Simulation summary

Mo3N2 [R-3c] / r²SCAN / L*: 80 / redness (a*): -1 / CIELAB b*: 3 / CIELAB chroma C*: 3
CuScY2 [P4mm] / r²SCAN / L*: 77 / redness (a*): -3 / CIELAB b*: 4 / CIELAB chroma C*: 5
AuS2TeY4 [P2/m] / r²SCAN / L*: 70 / redness (a*): 4 / CIELAB b*: 14 / CIELAB chroma C*: 14
Cu6LuO8 [Fm-3m] / r²SCAN / L*: 52 / redness (a*): 5 / CIELAB b*: -1 / CIELAB chroma C*: 5
Ag2Au9In [P4/mmm] / r²SCAN / L*: 86 / redness (a*): 13 / CIELAB b*: 18 / CIELAB chroma C*: 22
TaZn5 [Cmmm] / r²SCAN / L*: 76 / redness (a*): 1 / CIELAB b*: 2 / CIELAB chroma C*: 2
Sr3Cu9Ga2 [Immm] / r²SCAN / L*: 81 / redness (a*): 2 / CIELAB b*: 6 / CIELAB chroma C*: 7
GeMoZr [Pnma] / r²SCAN / L*: 77 / redness (a*): 0.00 / CIELAB b*: 1 / CIELAB chroma C*: 1
Ag2Ca2Ga [C2/m] / r²SCAN / L*: 85 / redness (a*): -1 / CIELAB b*: 3 / CIELAB chroma C*: 3
Ba4Bi5Ge2 [P2/m] / r2SCAN+rVV10 / L*: 74 / redness (a*): -2 / CIELAB b*: -2 / CIELAB chroma C*: 3
Fe2Ti3Zr [P4/mmm] / r²SCAN / L*: 79 / redness (a*): 2 / CIELAB b*: 3 / CIELAB chroma C*: 3
Au4Mg5Sn [P4/mmm] / r²SCAN / L*: 94 / redness (a*): -1 / CIELAB b*: 3 / CIELAB chroma C*: 3
Al7Cu5La [Imm2] / r²SCAN / L*: 83 / redness (a*): 0.00 / CIELAB b*: -1 / CIELAB chroma C*: 1
BaMg6Bi4 [I4/mmm] / r2SCAN+rVV10 / L*: 73 / redness (a*): 3 / CIELAB b*: 3 / CIELAB chroma C*: 5
Ag2Zn3 [Immm] / r²SCAN / L*: 92 / redness (a*): 1 / CIELAB b*: 3 / CIELAB chroma C*: 3
Ni2PtSc6 [Immm] / r²SCAN / L*: 79 / redness (a*): 1 / CIELAB b*: 6 / CIELAB chroma C*: 6
La6Mg23Ir [Fm-3m] / r²SCAN / L*: 87 / redness (a*): -1 / CIELAB b*: 7 / CIELAB chroma C*: 7
Ga4IrNi2Sr [R-3m] / r²SCAN / L*: 76 / redness (a*): 3 / CIELAB b*: 7 / CIELAB chroma C*: 8
AgZnAl [Imm2] / r²SCAN / L*: 90 / redness (a*): -1 / CIELAB b*: 4 / CIELAB chroma C*: 4
AlBa4Sb4 [P4_2/nmc] / r2SCAN+rVV10 / L*: 61 / redness (a*): -2 / CIELAB b*: 0.00 / CIELAB chroma C*: 2
Fe4PdTi [F-43m] / r²SCAN / L*: 82 / redness (a*): -1 / CIELAB b*: 7 / CIELAB chroma C*: 7
Cu2Ga2Hf2NiPd [P-4m2] / r²SCAN / L*: 73 / redness (a*): 2 / CIELAB b*: 5 / CIELAB chroma C*: 5
BaPdP2 [Cmcm] / r²SCAN / L*: 71 / redness (a*): 6 / CIELAB b*: 13 / CIELAB chroma C*: 14
GaGeRh [F-43m] / r²SCAN / L*: 73 / redness (a*): 5 / CIELAB b*: -5 / CIELAB chroma C*: 7